Simulation summary

A Zn atom (bonded to 4 O; 2.87 Å from the defect) at interstitial H (charge -1; as H on metal; nearest metals Zn at 1.7 Å, Ga at 1.9 Å, Ga at 2.8 Å, In at 2.8 Å and Zn at 2.9 Å) in amorphous oxide with a metal composition of In:Ga:Zn = 1:3:6 was studied in LAK on r²SCAN geometries (remark: such values missed their lab check; a learned potential made the glass; usually not the lowest form at this charge), where its quadrupole coupling C_Q of ⁶⁷Zn equals -17.3 MHz.
Within CCSD(T)//ωB97X-D3(BJ), the gas-phase dissociative ionization e⁻ + AlCl2(dmae) → AlCl2 + dmae⁺ (rearranged) + 2 e⁻ (dmae: 2-dimethylaminoethoxo) (remark: not checked against measurements) is found to have a thermochemical threshold energy at 0 K of 10.91 eV.
Within DFT (r2SCAN), an added bromine atom in amorphous WN (in one cell, at the most stable site, with nearby atoms W 2.55, W 2.58, W 2.58, N 2.63, N 2.71, N 2.81, N 2.81, W 3.02, W 3.21, W 3.22 Å away, without zero-point energy) (remark: not checked against measurements; a site's energy may be too low, if the glass itself settled; a most stable site has a host atom moved to another place, and a lower one may have been missed; a learned potential made the glass) is found to have a solution energy at the most stable site (per atom, from Br2 gas) of 1.43 eV.
Within optB88-vdW//rev-vdW-DF2, the dissociation of adsorbed CH3CH2OH into adsorbed CH2CH2OH and H on the Ru(0001) surface precovered with 1.9 MeCp ligands per nm² (1.59 nm² cell) (remark: the same calculation in rev-vdW-DF2 missed its lab check on clean surfaces' barriers; the clean surface's cell may differ in width) is found to have an energy of the transition state less that on the clean surface, both relative to the gas of 0.38 eV.
CH3CH(CH2)CH3/Al3Ta(110) (Al-terminated, Al precoverage 17.2 nm⁻²) (1.4 nm² cell) was studied in rev-vdW-DF2 (remark: this method missed its lab check on clean surfaces; the surface itself rearranges), where its formation energy (against CH4(g) and H2(g)) equals 2.34 eV and its change in adsorption energy from the clean surface (positive if weaker) equals 0.26 eV.
An In atom (bonded to 6 O; to 5 O without the defect; 3.92 Å from the defect) at interstitial H (charge -1; as H on metal; nearest metals Zn at 1.6 Å, Zn at 1.7 Å, Zn at 2.4 Å, Zn at 2.5 Å and In at 3.1 Å) in amorphous In-Zn oxide (In:Zn = 1:5) was studied in LAK on r²SCAN geometries (remark: such values missed their lab check, which had only other elements; a learned potential made the glass; usually not the lowest form at this charge), where its quadrupole coupling C_Q of ¹¹⁵In equals -118 MHz.
An N atom (in C6H16NSi; bonded to 2 C and Si, and to Al of the surface) of reacted SiH3(NiPr2) (split into C6H16NSi (on Al and N) and H (on Al)) on bare AlN(10-10) surface (coverage 1.08 per nm²) was studied in PBEsol ΔSCF on r²SCAN+rVV10 geometries (remark: not checked against measurements; other products may be lower), where its core-level N 1s binding-energy shift (relative to N bonded to 2 C and Si in gaseous SiH3(NiPr2)) equals 0.90 eV.
Hf impurity in Ti in P63/mmc was studied in PBEsol on r²SCAN geometries (remark: the same calculation in r2SCAN missed its lab check on differences between solutes; this route is in doubt), where its equilibrium activation energy of diffusion by vacancies, from its most stable site equals 2.64 eV.
Within HSE06 on r²SCAN geometries, a Zn atom (bonded to 4 O; 3.94 Å from the defect) at an O vacancy with one H 4.1 Å away (charge -1; as H on metal; the missing O was bonded to 1 In and 3 Zn; the metals nearest to the vacant site are In at 1.4 Å, Zn at 1.8 Å, Zn at 2.1 Å, Zn at 2.7 Å and Zn at 3.3 Å) in amorphous In-Zn-O with In:Zn = 1:3 (remark: such values missed their lab check; a learned potential made the glass; it may ionize in a larger cell; metals trap two of the electrons, and in HSE06 such forms are almost never as stable as charge +1) is found to have a quadrupole coupling C_Q of ⁶⁷Zn of 16.6 MHz.
the aqueous equilibrium [Ca(C2O4)(H2O)6] + H2O ⇌ [Ca(C2O4)(OH)(H2O)6]⁻ + H⁺ (ligand, in any protonation state: oxalate) was studied in r²SCAN-D4/SMD//B3LYP-D4 with no outer waters and a literature proton hydration energy (remark: the same calculation in ωB97M-V/SMD missed its lab check; the method's mean absolute error on like measurements is 4.0 log units), where its pKa at 25 °C equals 18.4.
Within r²SCAN+rVV10, SiH3(NiPr2) adsorbed on bare GaN(10-10) (coverage 1.01 per nm², intact) (remark: at best metastable, as a reacted form is lower in r2SCAN+rVV10) is found to have a deformation energy of the surface of 0.27 eV, a deformation energy of the adsorbate of 0.55 eV, an interaction energy of the deformed adsorbate and surface of -2.19 eV and a nonlocal dispersion term of the adsorption energy of -0.68 eV.
Within detailed balance with unit sticking on RPBE//rev-vdW-DF2, AlHCl2/NiAl(100) (Al-terminated) (remark: the same calculation in rev-vdW-DF2 missed its lab check on binding energies) is found to have a log10 of the desorption rate constant in s⁻¹ (200 °C) of -1.3, a log10 of the desorption rate constant in s⁻¹ (300 °C) of 1.9 and a log10 of the desorption rate constant in s⁻¹ (400 °C) of 4.0.
Within r²SCAN+rVV10 on r²SCAN geometries, an extra Ag atom in silicon-rich hydrogenated amorphous silicon nitride (SiN:H) with 13% H (charge 0, mean over cells) (remark: not checked against measurements; the glass is a bond-switching model; the guest binds to a flaw of the glass in some cells; a lower path may be missing) is found to have a barrier to migrate 10 Å from its lowest site of 1.80 eV.
the gas-phase dissociative electron attachment e⁻ + ScH(tBu)2 → Sc(tBu)2 + H⁻ was studied in PBE0-D3(BJ)//ωB97X-D3(BJ) (remark: not checked against measurements), where its thermochemical threshold energy at 0 K equals 2.51 eV.
The reaction GeH4(g) → GeH3* + H* (dissociative adsorption; GeH3 goes to the Al atom and H to the As atom) at two bonded surface atoms (bare Al and bare As) on clean (110)-oriented AlAs surface (1.36 nm² cell) was studied in HSE06-D3(BJ)//r²SCAN+rVV10 (remark: its k-points omit Γ, so the gap may be too wide), where its theoretical gap of the thin slab with its surface states (before the step) equals 2.20 eV, its highest occupied level of the slab (before the step, relative to vacuum) equals -6.00 eV, its lowest unoccupied level of the slab (before the step, relative to vacuum) equals -3.80 eV, its theoretical gap of the thin slab with its surface states (at the transition state) equals 2.24 eV and its theoretical gap of the thin slab with its surface states (with the products adsorbed) equals 2.29 eV.
The titanium–vacancy complex (TiHf–VO) in hafnon (HfSiO4) (charge +1, spin 1/2, about Cs symmetry, nucleus: O with 1 Si at 1.65 Å, 1 Hf at 2.19 Å and 1 Ti at 2.19 Å, 2.19 Å from the atom with the most spin) was studied in r²SCAN on HSE06 geometries (remark: in a test radical the isotropic part was over 25% off the all-electron value), where its isotropic ¹⁷O hyperfine coupling a equals 1.83 MHz and its axial ¹⁷O hyperfine coupling b (A∥ = a + 2b) equals -1.38 MHz.
Sb on Ta's site in amorphous Ta4N5 (mean over sites) was studied in RPBE on r²SCAN geometries (remark: not checked against measurements; a learned potential made the glass; other atoms move most in some hops; some hops don't start from their lowest state; sites were chosen for an easy hop of the host's atom), where its barrier to hop into a neighbouring Ta vacancy equals 0.70 eV.
An O atom (neighbours Ga at 1.86 Å (which has 5 O), Zn at 1.95 Å (4 O), Zn at 1.97 Å (4 O), Zn at 2.05 Å (4 O)) in amorphous Ga-Zn-O with Ga:Zn = 1:2 (defect-free, quenched sample 6, 1 eV broadening, energy scale calibrated to ZnO's measured peak) was studied in r²SCAN with half a core hole (remark: such values missed their lab check; a learned potential made the glass), where its onset of the O K-edge absorption (where the cross-section reaches 0.25 Mb) equals 533.00 eV, its centroid of the O K-edge absorption (over 528 to 548 eV) equals 539.21 eV, its peak energy of the O K-edge absorption (1st of 2 peaks) equals 537.4 eV and its peak energy of the O K-edge absorption (2nd of 2 peaks) equals 541.0 eV.
Within LAK ΔSCF on r²SCAN geometries, a Ga atom (neighbours O at 1.95, 1.95, 1.97 and 1.97 Å; H at 1.55 Å; nearest metal In at 2.82 Å; 1.55 Å from the defect) at interstitial H (charge -1; as H on metal; nearest metals Ga at 1.5 Å, In at 2.0 Å, In at 2.8 Å, Ga at 3.1 Å and In at 3.5 Å) in amorphous In-Ga-O with In:Ga = 1:1 (remark: not checked against measurements; a learned potential made the glass; usually not the lowest form at this charge; without the cell's charged background, about 0.2 eV higher per unit of positive charge) is found to have a core-level Ga 2p binding-energy shift (relative to its element's mean in the defect-free film) of -0.26 eV.
gaseous SiH2F (name: fluorosilyl radical) was studied in binary-encounter-Bethe (BEB) theory on G0W0 levels//ωB97X-D3(BJ) (remark: not checked against measurements), where its total electron-impact ionization cross section at 70 eV equals 4.92 Å², its total electron-impact ionization cross section at 100 eV equals 4.85 Å², its total electron-impact ionization cross section at 200 eV equals 3.95 Å², its total electron-impact ionization cross section at 500 eV equals 2.38 Å² and its total electron-impact ionization cross section at 1000 eV equals 1.46 Å².
Within DFT (PBEsol), Sb at the Σ5 (001) twist grain boundary in bcc Mo (one solute atom per 0.99 nm²) (remark: the same calculation in r2SCAN missed its lab check) is found to have a segregation energy from a substitutional site in bulk Mo (negative if bound) (most stable site) of -0.74 eV.
Within optB88-vdW//rev-vdW-DF2, the reaction Ti(N(CH3)2)2Cl2* → Ti(N(CH3)2)Cl2* + N(CH3)2* on Si-terminated C54-TiSi2(111) precovered with 8.8 Cl per nm² (1.36 nm² cell) (remark: the same calculation in rev-vdW-DF2 missed its lab check on clean surfaces' barriers; the surface itself rearranges; the layer rearranges into a lower form than its reference; counts from the reactant's rearranged layer; the top may be too high, as its layer is in a higher form than the reactant's; the search may have missed a lower arrangement of the layer; may include a further rebuilding of the surface; DFT didn't follow the whole path) is found to have an activation barrier from the adsorbed reactant of 3.89 eV.
the second transition state in the aqueous oxidation of the Si-Ge bond of Si(OH)3-GeH3 (a cluster model of SiGe) by H2O2 with NH3 (3 further explicit waters, etchant at 1 mol/L, its parts already together, multistep oxidation; at this point: Ge-O forms, Si-Ge breaks, O-O breaks and H transfer) was studied in B3LYP-D4/C-PCM, where its Si-Ge distance (bond to the leaving group) equals 2.582 Å and its magnitude of the imaginary frequency equals 421 cm-1.
one Na atom on suspended single-layer 1H-MoSe2 with a vacancy cluster of one Mo plus its six nearest-neighbour Se atoms (where it lands, in a periodic sheet of 74 atoms) was studied in r²SCAN+rVV10, where its highest filled level relative to the vacuum (on the atom's side) equals -5.30 eV and its lowest empty level relative to the vacuum (on the atom's side) equals -5.14 eV.
Within r²SCAN+rVV10, a shorted FeCAP made of (001)-oriented Pca21 ZrO2 and (0001)-oriented, boron-terminated TiB2 electrodes (8 cation planes thick, AlB2-type TiB2 strained to fit the film, abrupt single-domain model, polarization counted from cubic fluorite, at the interface that the polarization points away from) (remark: not checked against measurements) is found to have a distance from the film's outermost cations to the electrode's first plane of 2.61 Å, a buckling of the electrode's first plane of 0.23 Å, a Bader charge of the nearer half of the electrode of 4.27 e/nm², a mean Bader charge of the film's outermost O of -1.49 e and a greatest height of the film's O beyond its outermost cations of 1.39 Å.
The reaction La* + 3 Cl* + 2 Htfac(g) → La vacancy + LaCl(tfac)2(g) + 2 HCl(g) (tfac = trifluoroacetylacetonate) at a top La atom (originally bonded to 8 Cl) on LaCl3(10-10) (1.96 nm² cell) was studied in rev-vdW-DF2//r²SCAN+rVV10 (remark: r2SCAN+rVV10 missed its lab check on which materials etch), where its overall reaction energy per atom removed equals 3.66 eV.
Within r²SCAN-D4//ωB97X-D3(BJ), the ligand-exchange pathway from HfCl4 + GeH4 to HfHCl3 + GeH3Cl in the gas phase (remark: not checked against measurements) is found to have a reaction enthalpy at 298 K of 139.6 kJ/mol.
Ti diffusion along the Σ5 (310)[001] symmetric tilt grain boundary in bcc W was studied in DFT (r2SCAN) (remark: this method missed its lab check), where its migration barrier of the pair of substitutional Ti and a vacancy on W sites (along [001]) equals 2.37 eV, its migration barrier of the pair of substitutional Ti and a vacancy on W sites (along [1-30]) equals 2.49 eV, its migration barrier of the Ti interstitial or interstitialcy (along [001]) equals 0.91 eV and its migration barrier of the Ti interstitial or interstitialcy (along [1-30]) equals 0.91 eV.
A C atom (in a molecule with no bond to the surface; bonded to 3 H and O; C-O 1.39 Å; one of 3 alike) of intact adsorbed Hf(OMe)4 on α-cristobalite SiO2(101) surface with 2.4 OSi(CH3)3 and 2.4 OH groups per nm² (coverage 0.61 per nm²) was studied in HSE06 ΔSCF on r²SCAN+rVV10 geometries (remark: not checked against measurements; one of several forms of this termination), where its core-level C 1s binding-energy shift (relative to C bonded to 3 H and O in gaseous Hf(OMe)4) equals -0.44 eV.
Within harmonic transition-state theory on optB88-vdW//rev-vdW-DF2, HCOOH(ads) → COOH(ads) + H(ads) on Rh(111) at a F precoverage of 9.9 nm⁻² (1.01 nm² cell) (remark: the same calculation in rev-vdW-DF2 missed its lab check on clean surfaces' barriers; the barrier may be too high, as the path starts above the reactants' lowest state) is found to have a log10 of the forward rate constant in s⁻¹ (200 °C) of 0.8, a log10 of the forward rate constant in s⁻¹ (300 °C) of 2.8, a log10 of the forward rate constant in s⁻¹ (400 °C) of 4.2 and a log10 of the backward rate constant in s⁻¹ (300 °C, per site at unit coverages) of 5.4.
Within CCSD(T)//ωB97X-D3(BJ), the gas-phase dissociative electron attachment e⁻ + Ru(allyl)I(CO) → Ru(allyl)I⁻ + CO (remark: not checked against measurements; some of this molecule's thresholds have a large triples correction) is found to have a thermochemical threshold energy at 0 K of 0.14 eV.
Within PBEsol ΔSCF on r²SCAN+rVV10 geometries, a Ga atom (in C2H6Ga; bonded to 2 C, and to Si of the surface) of reacted GaMe3 (split into C2H6Ga (on Si) and CH3 (on Si)) on Si(111)-2×2 with adatoms plus rest atoms, clean (coverage 0.65 per nm²) (remark: its lab check passed, but had no case like this; the real surface's full reconstruction is left out; its calibration, in a metal, may not carry over; other products may be lower) is found to have a core-level Ga 2p3/2 binding energy (from the vacuum level of the adsorbate-free surface, calibrated to one measured line) of 1121.88 eV.